Simulation summary

CH3CH_ads → CH2CH_ads + H_ads on aluminum-terminated Ni2Al3(10-11) | harmonic transition-state theory on optB88-vdW//rev-vdW-DF2 (remark: the same calculation in rev-vdW-DF2 missed its lab check on barriers) | log10 k_fwd (s⁻¹) at 200 °C: 3.0 | log10 k_fwd (s⁻¹) at 300 °C: 4.7 | log10 k_fwd (s⁻¹) at 400 °C: 6.0 | log10 of the reverse reaction rate per site in s⁻¹ at unit coverages and 300 °C: 4.9
Si(100)-(2×1), with one H on each dimer atom, C atom (in C2HCoO2; bonded to O and Co; one of 2 alike) of the adsorbed product of the step Si-H* + CoCp(CO)2 → Si-Co(CO)2* + CpH, coverage 0.85 per nm² | r2SCAN on r2SCAN+rVV10 geometries (remark: the product may have lower forms; less sure, as electrons probably drifted into a level that the hole pulls down) | Bader charge on C in the core-hole state, including the charge of the hole: 0.39 e | number of electrons gained by the adsorbate on core-hole formation from Bader analysis, which overestimates the charge transfer: 0.58
the reaction TiCpCl3* → TiCl3* + (Cp)* on Si-terminated C54-TiSi2(111) precovered with 13.9 H per nm², 1.36 nm² cell | optB88-vdW//rev-vdW-DF2 (remark: the same calculation in rev-vdW-DF2 missed its lab check on clean surfaces' barriers; the surface itself rearranges; may include a further rebuilding of the surface; the path may rise further; a lower path may have been missed; only an estimate, as no saddle converged) | forward barrier Ea,fwd, referenced to the adsorbed reactant: 2.00 eV | ETS relative to the gas-phase reactant: 1.27 eV
m-hafnia, niobium on the hafnium site complexed with tin on the hafnium site (Nb_Hf–Sn_Hf), charge 0, spin 1/2, about C1 symmetry, nucleus: Nb with 7 O at 1.98 to 2.27 Å, part of the defect and with the most spin | DD-PBE0 on HSE06 geometries | net unpaired spin inside the atomic Voronoi polyhedron: 0.753 electrons
α-As2Te3 (C2/m), Nb on As's site, on the 4i site with 6 Te neighbours at a mean 2.87 Å | DFT-HSE06 (remark: this charge state isn't settled) | nearest-neighbour distance dNN of Nb (neighbour: Te), charge +2: 2.57 Å | magnitude of the Nb displacement from its lattice site for defect charge +2: 0.06 Å | nearest-neighbour distance dNN of Nb (neighbour: Te), charge +1: 2.73 Å | magnitude of the Nb displacement from its lattice site for defect charge +1: 0.21 Å | nearest-neighbour distance dNN of Nb (neighbour: As), charge -2: 2.60 Å | magnitude of the Nb displacement from its lattice site for defect charge -2: 0.68 Å
diamond-cubic Ge (Fd-3m), S on Ge's site, charge +2, no free-carrier scattering, 1e20 defects/cm³ | HSE06 (partly with r2SCAN force constants) + T-matrix and Boltzmann transport (remark: the same calculation in r2SCAN missed its lab check on dopants that give free carriers; from a small supercell, whose images affect the defect strongly) | κL (300 K, defect mass perturbation only): 60.9 W/m-K | κL (300 K, defect IFC perturbation only): 51.0 W/m-K
nitrided SiO2 on the (0001) and (000-1) faces of 4H-SiC, Si atom (bonded to 3 O at 1.61 to 1.63 Å and 1 Si at 2.36 Å; 1.2 Å from the defect's centre; 4.2 Å into the amorphous SiO2 from the interface at the C face (000-1) of 4H-SiC) at an O vacancy (charge 0; 3.4 Å into the amorphous SiO2 from the interface at the C face (000-1) of 4H-SiC) in a stack | PBEsol ΔSCF on HSE06 geometries (remark: atoms' shifts narrowly missed their lab check; one small model of the interface; the frozen core made Si's shifts 12% too large in test molecules) | Si 2p core-level shift (CLS) referenced to the same atom in the defect-free cell: -0.45 eV | Si 2p binding-energy shift excluding final-state screening, vs. the same atom with no defect: -0.05 eV | final-state relaxation contribution to the Si 2p BE shift vs. the same atom with no defect: -0.40 eV
iron adatom on free-standing monolayer hexagonal BN | r2SCAN+rVV10 + spin-orbit coupling (remark: the conduction band edge is a weakly bound state; such values missed their lab check) | donor ionization energy (0/+): 4.21 eV | (-/0) level's depth below the conduction band minimum: 0.76 eV
amorphous-phase HfOF2, reaction Hf(NMe2)2* + F* + Ga(NMe2)3(g) → Hf(NMe2)3* + GaF(NMe2)2(g) at a top Hf atom (originally bonded to 6 F), cell area 1.39 nm² | ωB97M-V//r2SCAN+rVV10 (remark: not checked against measurements; one site of one small amorphous model) | ligand uptake energy (negative = exothermic): 0.46 eV
IGZO (P2/m), silicon on the gallium site complexed with an indium vacancy (Si_Ga–V_In), ordered-cation cell, In site, coordination number 6 (O), d_avg = 2.19 Å, M = 2 μB (q = 0), M = 1 μB (q = -1) | HISS + one-dimensional multiphonon theory with HSE06 coupling (remark: one charge is never the lowest (negative U); the same atoms are lower as another defect; from an extrapolated curve; near or past the s-wave limit, so it only shows fast capture; such values missed their lab check badly, and real capture can be far faster) | hole capture cross section by direct multiphonon emission at room temperature for the defect in charge state -1: 8.9e-14 cm²
(10-10) surface of AlN, otherwise clean, reaction In(CH3)2* + H* → InCH3* + CH4(g) (elimination from an adsorbed fragment; the group's CH3 leaves with the other site's H) at two bonded surface atoms (Al-H and N-In(CH3)2), simulation cell of area 1.23 nm² | HSE06-D3(BJ)//r2SCAN+rVV10 (remark: not checked against measurements; a higher saddle may lie on the way; the forward barrier counts from a state in which a bond has already changed; the saddle covers only a later part of the step; the surface rearranged as it relaxed) | ΔE‡ from the start of the reaction path: 1.45 eV
α-cristobalite SiO2(101) with 4.9 Q3 silanols (single Si-OH) per nm², reaction O-Mg(C5H5)* + O3 → O-Mg(C5H5O3)* (oxidant's insertion; following O-H* + MgCp2 → O-Mg(C5H5)* + CpH; the grafted Mg is bonded to one O and one OH of the surface), surface supercell of 1.63 nm² | HSE06-D3(BJ)//r2SCAN+rVV10 with a ωB97M-V cluster correction (remark: not checked against measurements; a barrierless path may exist; a higher saddle may lie on the way; a spin crossing wasn't calculated; one determinant describes ozone poorly; other bonds change too; the saddle covers only part of the step; the saddle may be that of another motion) | Ea (relative to the path's starting point): 0.53 eV
SiO2-capped Si0.75Ge0.25(001) pseudomorphically strained to silicon, O atom (bonded to 2 Si at 1.60 to 1.64 Å with an angle of 150°; 3.0 Å from the defect's centre; 4.2 Å into the amorphous SiO2 from the interface) at interstitial H (charge -1; 4.5 Å into the amorphous SiO2 from the interface) in a stack | r2SCAN ΔSCF on HSE06 geometries (remark: atoms' shifts narrowly missed their lab check; one small model of the interface; the alloy is an ordered stand-in) | O 1s core-level shift (CLS) referenced to the same atom in the defect-free cell: -0.86 eV
4H-silicon carbide (P6_3mc), tungsten on the carbon site (W_C), 4H, hexagonal C site, q=+3, 1 unpaired e⁻, W in a vacancy–interstitial-like position, 1·10²⁰ defects per cm³, free-carrier scattering neglected | HSE06 (partly with r2SCAN force constants) + T-matrix and Boltzmann transport (remark: the same calculation in r2SCAN missed its lab check on dopants that give free carriers; the defect's scattering is probably a little low; leaves out scattering by the defect's spin or reorientation; from a small supercell, whose images affect the defect strongly) | avg. phonon-defect relaxation rate 1/τ_def (f = 2 THz): 9.7 ns⁻¹ | avg. phonon-defect relaxation rate 1/τ_def (f = 3 THz): 84 ns⁻¹ | avg. phonon-defect relaxation rate 1/τ_def (f = 4 THz): 220 ns⁻¹ | avg. phonon-defect relaxation rate 1/τ_def (f = 6 THz): 280 ns⁻¹ | avg. phonon-defect relaxation rate 1/τ_def (f = 8 THz): 240 ns⁻¹ | avg. phonon-defect relaxation rate 1/τ_def (f = 12 THz): 210 ns⁻¹
Si0.5Ge0.5(100)-(2×1), with one Cl on each dimer atom, etch step Cl(g) → Cl (on the site's own Ge), with none of the surface's bonds parted, though Ge-Ge is stretched to 3.0 Å (the first reaction of Cl• near the Ge-Si dimer bond of (*Ge)2(*SiCl)GeCl), at a site where one Ge atom starts bonded to Cl at 2.16, Ge at 2.44, Ge at 2.45, Si at 2.47 Å, 1.22 nm² cell | HSE06-D3(BJ)//r2SCAN+rVV10 (remark: this method missed its lab check on barriers; another bond may react more easily; its electronic state is in doubt; one random arrangement of the alloy; semilocal DFT tends to lower or remove radicals' barriers; the etchant has already bound at the start; the saddle may be that of another motion) | activation barrier from the start of the path: 0.36 eV
thermal atomic layer deposition of Ni on Ni(111) with Ni[MeC(NMe)2]2 as precursor and Al(CH3)3 as co-reactant, doses: 10 Pa for 2 s then 100 Pa for 10 s, with 5 s purges, Me-amd: N,N'-dimethylacetamidinate | a mean-field microkinetic model on optB88-vdW//rev-vdW-DF2 (worse than guessing on published processes) (remark: this model missed its lab check; the model has no sink for the precursor's carbon, so any that stays limits growth; the cycles deposit an excess of the co-reactant's metal, with solid C favoured; the co-reactant alone keeps depositing its own metal) | net Ni GPC at 300 °C: 0.013 atoms/nm² | net Ni GPC at 400 °C: 0.0083 atoms/nm²
clean m-ZrO2(-111), O atom (bonded to C; one of 3 alike) of intact adsorbed dicobalt hexacarbonyl tert-butylacetylene, surface coverage 0.75 nm⁻² | r2SCAN ΔSCF on r2SCAN+rVV10 geometries (remark: its lab check passed, but had no case like this; at best metastable, as a reacted form is lower) | initial-state contribution to the substrate-referenced oxygen 1s binding-energy shift: 2.17 eV
a-In–Ga–Zn–O with cation ratio In:Ga:Zn = 1:3:2, O atom (bonded to 3 Ga and 1 Zn; 2.92 Å from the defect) at an O vacancy (charge 0; the missing O was bonded to 1 Ga and 3 Zn; nearest metals Zn at 1.2 Å, Ga at 1.4 Å, Zn at 3.0 Å, Zn at 3.2 Å and Ga at 3.2 Å) | DFT-r2SCAN (remark: such values missed their lab check; a learned potential made the glass; includes a lasting rearrangement of the glass) | ¹⁷O NMR quadrupolar coupling parameter C_Q: 2.83 MHz | ηQ: 0.43
cubic STO (Pm-3m), iridium on the strontium site (Ir_Sr) | G0W0@r2SCAN + r2SCAN relaxation energies (remark: spin-orbit coupling matters here, and is left out; less sure for a partly filled d or f shell; the host's gap is unsure; not converged with the cell's size; not checked against measurements) | (-/+) level relative to the valence band maximum: 2.56 eV
the aqueous cleavage of the Si-O bond of Si(OH)2F-OSi(OH)3 (a cluster model of SiO2) by water, 4 further explicit waters, in pure water, associative path | PBE0-D3(BJ)/SMD//B3LYP-D4 (remark: this method missed its lab check) | G(INT3, adduct) − G(separated reactants) at 25 °C: 46.1 kJ mol⁻¹ | G_rel of the 4th TS (Si–O bond-breaking step, 25 °C, separated reactants as reference): 51.4 kJ mol⁻¹ | ΔGPC relative to isolated reactants (T = 25 °C): 14.4 kJ mol⁻¹
gaseous Mg(OEt)2, name: diethoxomagnesium | r2SCAN-D4//ωB97X-D3(BJ) (remark: not checked against measurements; this method's vertical and adiabatic electronic energies are in an impossible order, so at least one is poor) | vertical ionisation energy (VIE): 8.35 eV | AIE: 8.37 eV
theta-aluminum oxide (C2/m), oxygen vacancy complexed with hydrogen at an interstitial site (V_O–H_i), q = 0, S = 1/2, 3-fold coordinated O site with a mean Al–O distance of 1.79 Å, approximate Cs symmetry | DFT-HSE06 (remark: this charge is never the stable one) | spin population summed over all Al atoms: 0.55 electrons | spin population summed over all H atoms: 0.19 electrons | spin population summed over all O atoms: 0.25 electrons
bare Ta(110), surface Ta atom (bonded to 10 Ta, and to Si of the adsorbate; 0.1 Å above the adsorbate-free surface's top heavy atom) beside reacted SiCl4 (split into ClSi (on Ta) and 3 × Cl (on Ta)), coverage 0.81 per nm² | r2SCAN on r2SCAN+rVV10 geometries (remark: other products may be lower) | Bader atomic charge q(Ta) in the electronic ground state: 0.13 e | Bader charge on Ta in the core-hole state, including the charge of the hole: -0.61 e
reaction Co(cyclo[C(CHCH3)CHCHCHCH])(EtCp)* → Co(EtCp)* + cyclo[C(CHCH3)CHCHCHCH]* on Co/Si-terminated CoSi2(110) | optB88-vdW//rev-vdW-DF2 (remark: this method puts whole depositions too far uphill) | ΔE_rxn (species adsorbed separately): -1.89 eV
rocksalt magnesia, gallium on the magnesium site complexed with lithium on the magnesium site (Ga_Mg–Li_Mg), lowest-energy configuration for each charge state | HSEsol (remark: the supercell may bias an open shell's anisotropy; not checked against measurements) | lowest (most negative or least positive) strain derivative of the formation energy among defect orientations, (001) biaxial tension, charge state +1, Fermi level at the valence band maximum: 8 meV/% | largest (most positive) strain derivative of the formation energy among defect orientations, (001) biaxial tension, charge state +1, Fermi level at the valence band maximum: 26 meV/% | rate of change of the formation energy with uniaxial-stress tensile strain along [110], q = +1, Fermi energy at the valence band edge, lowest value over orientations: -4 meV/% | formation energy change per unit tensile strain under [110] uniaxial stress, highest value over orientations, q = +1, EF at the valence band maximum: 13 meV/%
MoN (Pnma), Zn migration by the vacancy mechanism, on Mo's site, paired with a vacancy of Mo, axes b < c < a | RPBE on r2SCAN geometries (remark: the same calculation in r2SCAN missed its lab check; the perfect host can distort, which makes this less sure; a structure wasn't relaxed in its final electronic state) | diffusion activation energy at constant vacancy concentration: 2.59 eV
gas-phase dissociative ionization e⁻ + SnMe3(NCO) → SnMe2(NCO) + CH3⁺ + 2 e⁻ | CCSD(T)//ωB97X-D3(BJ) (remark: not checked against measurements) | thermodynamic threshold (T = 0 K): 12.81 eV
InSb (F-43m) with Be on 3.12% of the In sites (4.5×10²⁰ cm⁻³), periodic array of neutral dopants, at the undoped r2SCAN+rVV10 lattice, no spin-orbit coupling | LAK on r2SCAN geometries (remark: not checked against measurements) | calculated host bandgap before doping: 0.346 eV
rutile SnO2(110) bearing terminal and bridging OH at 4.7 and 4.7 nm⁻² respectively, surface O atom (bonded to 2 Sn, and to Ga of the adsorbate; 0.7 Å below the adsorbate-free surface's top heavy atom) beside the adsorbed product of the step O-H* + GaMe3 → O-GaMe2* + CH4, surface coverage 0.78 nm⁻² | r2SCAN on r2SCAN+rVV10 geometries (remark: the product may have lower forms) | Bader atomic charge q(O) in the electronic ground state: -1.28 e | Bader charge on O in the core-hole state, including the charge of the hole: -0.79 e
a-In–Ga–Zn–O with cation ratio In:Ga:Zn = 3:1:1, Ga atom (bonded to 4 O at 1.81 to 1.94 Å), quenched sample no. 7, free of defects | LAK on r2SCAN geometries (remark: such values missed their lab check; a learned potential made the glass) | nuclear quadrupole coupling constant C_Q of ⁷¹Ga: 26.9 MHz
amorphous In-Zn-O with In:Zn = 5:1, O atom (of a hydroxyl; neighbours In at 2.20 Å (which has 6 O), In at 2.23 Å (6 O), In at 2.29 Å (6 O); H at 0.995 Å; 1.0 Å from the defect) at interstitial H (charge +1; as a hydroxyl; nearest metals In at 2.6 Å, In at 2.7 Å, In at 2.7 Å, In at 2.8 Å and In at 3.0 Å), broadening of 1 eV, energy axis shifted so the ZnO peak matches experiment | r2SCAN with a full core hole (remark: not checked against measurements; a learned potential made the glass) | O K-edge XANES peak height (absolute cross section, peak 1 of 2): 0.85 Mb | O K-edge absorption cross section at the 2nd of 2 peaks: 1.43 Mb
clean Ir(111), Cl atom (bonded to 3 Ir of the surface) of the adsorbed product of the step WCl5 → WCl4* + Cl*, surface coverage 0.98 nm⁻² | PBEsol ΔSCF on r2SCAN+rVV10 geometries (remark: its lab check passed, but had no case like this; the product may have lower forms) | binding energy of the Cl 2p3/2 photoemission line (zero at the Fermi level, calibrated using one measured line): 198.80 eV